Computed values

Holes in stibioclaudetite (SbAsO$_{3}$) was studied in r²SCAN + spin-orbit coupling, where its thermoelectric power (TEP) at 300 K with doping of 1e+18 per cubic centimetre equals 715 μV/K, its thermoelectric power (TEP) at 300 K with doping of 1e+19 per cubic centimetre equals 516 μV/K, its thermoelectric power (TEP) at 300 K with doping of 1e+20 per cubic centimetre equals 319 μV/K and its thermoelectric power (TEP) at 300 K with doping of 1e+21 per cubic centimetre equals 130 μV/K.
Electron carriers in PdSO$_{4}$ (palladous sulfate) (C2/c) was studied in r²SCAN + spin-orbit coupling (remark: The undoped crystal's own electrons and holes change the coefficient by 10 μV/K or more up to 10¹⁸ per cm³ at 900 K, and the second set's often at heavier doping and lower temperature too. Those values hang on the gap, and on giving electrons and holes the same relaxation time. r2SCAN usually makes a gap too narrow. HSE06 gives these bands a gap of 3.15 eV), where its thermoelectric power (TEP) at 300 K with doping of 1e+18 per cubic centimetre equals -673 μV/K, its thermoelectric power (TEP) at 300 K with doping of 1e+19 per cubic centimetre equals -475 μV/K, its thermoelectric power (TEP) at 300 K with doping of 1e+20 per cubic centimetre equals -280 μV/K and its thermoelectric power (TEP) at 300 K with doping of 1e+21 per cubic centimetre equals -105 μV/K.
Holes in La$_{3}$TiAs$_{5}$ (P6$_{3}$/mcm) was studied in r²SCAN + spin-orbit coupling (remark: The undoped crystal's own electrons and holes change the coefficient by 10 μV/K or more up to 10²¹ per cm³ at 300 K, up to 10²¹ at 600 K and up to 10²¹ at 900 K, and the second set's often at heavier doping and lower temperature too. Those values hang on the overlap, and on giving electrons and holes the same relaxation time. r2SCAN can close a real gap. HSE06 gives these bands no gap), where its thermoelectric power (TEP) at 300 K with doping of 1e+18 per cubic centimetre equals 14 μV/K, its thermoelectric power (TEP) at 300 K with doping of 1e+19 per cubic centimetre equals 14 μV/K, its thermoelectric power (TEP) at 300 K with doping of 1e+20 per cubic centimetre equals 14 μV/K and its thermoelectric power (TEP) at 300 K with doping of 1e+21 per cubic centimetre equals 9 μV/K.
Within r²SCAN + spin-orbit coupling, electrons in TlScSe2 (R-3m) (remark: The undoped crystal's own electrons and holes change the coefficient by 10 μV/K or more up to 10¹⁸ per cm³ at 600 K and up to 10¹⁹ at 900 K, and the second set's often at heavier doping and lower temperature too. Those values, of which some even have their sign reversed, hang on the gap, and on giving electrons and holes the same relaxation time. r2SCAN usually makes a gap too narrow. HSE06 gives these bands a gap of 0.88 eV) is found to have a thermoelectric power (TEP) at 300 K with doping of 1e+18 per cubic centimetre of -676 μV/K, a thermoelectric power (TEP) at 300 K with doping of 1e+19 per cubic centimetre of -478 μV/K, a thermoelectric power (TEP) at 300 K with doping of 1e+20 per cubic centimetre of -282 μV/K and a thermoelectric power (TEP) at 300 K with doping of 1e+21 per cubic centimetre of -102 μV/K.
Electron carriers in Cs$_{2}$UO$_{2}$Cl$_{4}$ (caesium uranyl chloride) (C2/m) was studied in HSE06 + spin-orbit coupling (remark: The electrons are so heavy that they may hop rather than move in bands, which the calculation assumes), where its thermoelectric power (TEP) at 300 K with doping of 1e+18 per cubic centimetre equals -766 μV/K, its thermoelectric power (TEP) at 300 K with doping of 1e+19 per cubic centimetre equals -568 μV/K, its thermoelectric power (TEP) at 300 K with doping of 1e+20 per cubic centimetre equals -368 μV/K and its thermoelectric power (TEP) at 300 K with doping of 1e+21 per cubic centimetre equals -161 μV/K.
Within r²SCAN + spin-orbit coupling, electrons in MgTi2O5 (C2/c) is found to have a thermoelectric power (TEP) at 300 K with doping of 1e+18 per cubic centimetre of -703 μV/K, a thermoelectric power (TEP) at 300 K with doping of 1e+19 per cubic centimetre of -505 μV/K, a thermoelectric power (TEP) at 300 K with doping of 1e+20 per cubic centimetre of -310 μV/K and a thermoelectric power (TEP) at 300 K with doping of 1e+21 per cubic centimetre of -134 μV/K.
Holes in rhombohedral perovskite BiAlO$_{3}$ was studied in r²SCAN + spin-orbit coupling, where its thermoelectric power (TEP) at 300 K with doping of 1e+18 per cubic centimetre equals 756 μV/K, its thermoelectric power (TEP) at 300 K with doping of 1e+19 per cubic centimetre equals 558 μV/K, its thermoelectric power (TEP) at 300 K with doping of 1e+20 per cubic centimetre equals 362 μV/K and its thermoelectric power (TEP) at 300 K with doping of 1e+21 per cubic centimetre equals 182 μV/K.
Within r²SCAN + spin-orbit coupling, holes in ScRhTe (F$\bar{4}$3m) (remark: The undoped crystal's own electrons and holes change the coefficient by 10 μV/K or more up to 10¹⁹ per cm³ at 900 K, and the second set's often at heavier doping and lower temperature too. Those values hang on the gap, and on giving electrons and holes the same relaxation time. r2SCAN usually makes a gap too narrow. HSE06 gives these bands a gap of 0.91 eV) is found to have a thermoelectric power (TEP) at 300 K with doping of 1e+18 per cubic centimetre of 416 μV/K, a thermoelectric power (TEP) at 300 K with doping of 1e+19 per cubic centimetre of 227 μV/K, a thermoelectric power (TEP) at 300 K with doping of 1e+20 per cubic centimetre of 90 μV/K and a thermoelectric power (TEP) at 300 K with doping of 1e+21 per cubic centimetre of 33 μV/K.
Within HSE06 + spin-orbit coupling, electron carriers in Ag$_{3}$Sn$_{2}$Ge$_{3}$P$_{6}$ (I$\bar{4}$3m) is found to have a thermoelectric power (TEP) at 300 K with doping of 1e+18 per cubic centimetre of -452 μV/K, a thermoelectric power (TEP) at 300 K with doping of 1e+19 per cubic centimetre of -260 μV/K, a thermoelectric power (TEP) at 300 K with doping of 1e+20 per cubic centimetre of -101 μV/K and a thermoelectric power (TEP) at 300 K with doping of 1e+21 per cubic centimetre of -39 μV/K.
Within HSE06 + spin-orbit coupling, electron carriers in monoclinic indium orthovanadate (C2/m) is found to have a thermoelectric power (TEP) at 300 K with doping of 1e+18 per cubic centimetre of -662 μV/K, a thermoelectric power (TEP) at 300 K with doping of 1e+19 per cubic centimetre of -464 μV/K, a thermoelectric power (TEP) at 300 K with doping of 1e+20 per cubic centimetre of -270 μV/K and a thermoelectric power (TEP) at 300 K with doping of 1e+21 per cubic centimetre of -93 μV/K.
Within HSE06 + spin-orbit coupling, holes in CaLaBiTe (R3m) is found to have a thermoelectric power (TEP) at 300 K with doping of 1e+18 per cubic centimetre of 137 μV/K, a thermoelectric power (TEP) at 300 K with doping of 1e+19 per cubic centimetre of 176 μV/K and a thermoelectric power (TEP) at 300 K with doping of 1e+20 per cubic centimetre of 71 μV/K.
Within r²SCAN + spin-orbit coupling, electrons in Ca2Ir2Si (C2/c) (remark: The undoped crystal's own electrons and holes change the coefficient by 10 μV/K or more up to 10²¹ per cm³ at 300 K, up to 10²¹ at 600 K and up to 10²¹ at 900 K, and the second set's often at heavier doping and lower temperature too. Those values hang on the overlap, and on giving electrons and holes the same relaxation time. HSE06 gives these bands no gap) is found to have a thermoelectric power (TEP) at 300 K with doping of 1e+18 per cubic centimetre of -9 μV/K, a thermoelectric power (TEP) at 300 K with doping of 1e+19 per cubic centimetre of -9 μV/K, a thermoelectric power (TEP) at 300 K with doping of 1e+20 per cubic centimetre of -9 μV/K and a thermoelectric power (TEP) at 300 K with doping of 1e+21 per cubic centimetre of -6 μV/K.
Within r²SCAN + spin-orbit coupling, electron carriers in KAuF$_{4}$ (potassium tetrafluoroaurate(III)) (I4/mcm) is found to have a thermoelectric power (TEP) at 300 K with doping of 1e+18 per cubic centimetre of -735 μV/K, a thermoelectric power (TEP) at 300 K with doping of 1e+19 per cubic centimetre of -537 μV/K, a thermoelectric power (TEP) at 300 K with doping of 1e+20 per cubic centimetre of -340 μV/K and a thermoelectric power (TEP) at 300 K with doping of 1e+21 per cubic centimetre of -154 μV/K.
Holes in Ba$_{2}$MgF$_{6}$ (I4/mmm) was studied in HSE06 + spin-orbit coupling (remark: The holes are so heavy that they may hop rather than move in bands, which the calculation assumes), where its thermoelectric power (TEP) at 300 K with doping of 1e+18 per cubic centimetre equals 804 μV/K, its thermoelectric power (TEP) at 300 K with doping of 1e+19 per cubic centimetre equals 606 μV/K, its thermoelectric power (TEP) at 300 K with doping of 1e+20 per cubic centimetre equals 409 μV/K and its thermoelectric power (TEP) at 300 K with doping of 1e+21 per cubic centimetre equals 219 μV/K.
Within HSE06 + spin-orbit coupling, electrons in ZnSnAs2 (P-4m2) is found to have a thermoelectric power (TEP) at 300 K with doping of 1e+18 per cubic centimetre of -169 μV/K, a thermoelectric power (TEP) at 300 K with doping of 1e+19 per cubic centimetre of -108 μV/K and a thermoelectric power (TEP) at 300 K with doping of 1e+20 per cubic centimetre of -41 μV/K.
Within HSE06 + spin-orbit coupling, electron carriers in Ba$_{2}$Cd$_{2}$As$_{3}$ (C2/m) is found to have a thermoelectric power (TEP) at 300 K with doping of 1e+18 per cubic centimetre of -423 μV/K, a thermoelectric power (TEP) at 300 K with doping of 1e+19 per cubic centimetre of -236 μV/K, a thermoelectric power (TEP) at 300 K with doping of 1e+20 per cubic centimetre of -80 μV/K and a thermoelectric power (TEP) at 300 K with doping of 1e+21 per cubic centimetre of -8 μV/K.
Within HSE06 + spin-orbit coupling, holes in Li5Pt2H9 (I4/mcm) is found to have a thermoelectric power (TEP) at 300 K with doping of 1e+18 per cubic centimetre of 568 μV/K, a thermoelectric power (TEP) at 300 K with doping of 1e+19 per cubic centimetre of 370 μV/K, a thermoelectric power (TEP) at 300 K with doping of 1e+20 per cubic centimetre of 174 μV/K and a thermoelectric power (TEP) at 300 K with doping of 1e+21 per cubic centimetre of 34 μV/K.
Electrons in AgSn2TeS3 (R-3m) was studied in HSE06 + spin-orbit coupling, where its thermoelectric power (TEP) at 300 K with doping of 1e+18 per cubic centimetre equals -441 μV/K, its thermoelectric power (TEP) at 300 K with doping of 1e+19 per cubic centimetre equals -283 μV/K, its thermoelectric power (TEP) at 300 K with doping of 1e+20 per cubic centimetre equals -153 μV/K and its thermoelectric power (TEP) at 300 K with doping of 1e+21 per cubic centimetre equals -36 μV/K.
Within r²SCAN + spin-orbit coupling, holes in ordered Ba$_{0.5}$Sr$_{0.5}$Hf$_{0.5}$Zr$_{0.5}$O$_{3}$ (P2$_{1}$) is found to have a thermoelectric power (TEP) at 300 K with doping of 1e+18 per cubic centimetre of 772 μV/K, a thermoelectric power (TEP) at 300 K with doping of 1e+19 per cubic centimetre of 574 μV/K, a thermoelectric power (TEP) at 300 K with doping of 1e+20 per cubic centimetre of 376 μV/K and a thermoelectric power (TEP) at 300 K with doping of 1e+21 per cubic centimetre of 182 μV/K.
Within r²SCAN + spin-orbit coupling, holes in BaSbSe$_{2}$F (P$\bar{1}$) (remark: The undoped crystal's own electrons and holes change the coefficient by 10 μV/K or more up to 10¹⁸ per cm³ at 900 K, and the second set's often at heavier doping and lower temperature too. Those values hang on the gap, and on giving electrons and holes the same relaxation time. r2SCAN usually makes a gap too narrow. HSE06 gives these bands a gap of 1.78 eV) is found to have a thermoelectric power (TEP) at 300 K with doping of 1e+18 per cubic centimetre of 691 μV/K, a thermoelectric power (TEP) at 300 K with doping of 1e+19 per cubic centimetre of 492 μV/K, a thermoelectric power (TEP) at 300 K with doping of 1e+20 per cubic centimetre of 294 μV/K and a thermoelectric power (TEP) at 300 K with doping of 1e+21 per cubic centimetre of 98 μV/K.
Within HSE06 + spin-orbit coupling, holes in Ba$_{2}$AlTe$_{4}$ (P2$_{1}$/m) is found to have a thermoelectric power (TEP) at 300 K with doping of 1e+18 per cubic centimetre of 19 μV/K, a thermoelectric power (TEP) at 300 K with doping of 1e+19 per cubic centimetre of 18 μV/K, a thermoelectric power (TEP) at 300 K with doping of 1e+20 per cubic centimetre of -19 μV/K and a thermoelectric power (TEP) at 300 K with doping of 1e+21 per cubic centimetre of 6 μV/K.
Holes in trigonal potassium germanium fluoride was studied in r²SCAN + spin-orbit coupling (remark: The holes are so heavy that they may hop rather than move in bands, which the calculation assumes), where its thermoelectric power (TEP) at 300 K with doping of 1e+18 per cubic centimetre equals 888 μV/K, its thermoelectric power (TEP) at 300 K with doping of 1e+19 per cubic centimetre equals 690 μV/K, its thermoelectric power (TEP) at 300 K with doping of 1e+20 per cubic centimetre equals 492 μV/K and its thermoelectric power (TEP) at 300 K with doping of 1e+21 per cubic centimetre equals 293 μV/K.
Within HSE06 + spin-orbit coupling, holes in BaSbO$_{2}$Cl (Cmcm) is found to have a thermoelectric power (TEP) at 300 K with doping of 1e+18 per cubic centimetre of 679 μV/K, a thermoelectric power (TEP) at 300 K with doping of 1e+19 per cubic centimetre of 480 μV/K, a thermoelectric power (TEP) at 300 K with doping of 1e+20 per cubic centimetre of 282 μV/K and a thermoelectric power (TEP) at 300 K with doping of 1e+21 per cubic centimetre of 90 μV/K.
Holes in ordered Hg$_{0.5}$Zn$_{0.5}$S (Pmn2$_{1}$) was studied in r²SCAN + spin-orbit coupling (remark: The undoped crystal's own electrons and holes change the coefficient by 10 μV/K or more up to 10¹⁸ per cm³ at 900 K, and the second set's often at heavier doping and lower temperature too. Those values hang on the gap, and on giving electrons and holes the same relaxation time. r2SCAN usually makes a gap too narrow. HSE06 gives these bands a gap of 1.48 eV), where its thermoelectric power (TEP) at 300 K with doping of 1e+18 per cubic centimetre equals 539 μV/K, its thermoelectric power (TEP) at 300 K with doping of 1e+19 per cubic centimetre equals 341 μV/K, its thermoelectric power (TEP) at 300 K with doping of 1e+20 per cubic centimetre equals 150 μV/K and its thermoelectric power (TEP) at 300 K with doping of 1e+21 per cubic centimetre equals 49 μV/K.